Calculated properties

formula; space group; system; method; theoretical energy band gap [eV]
HfPdAgIn; F-43m; (110) surface, 4.7 Å film; r2SCAN; 0.00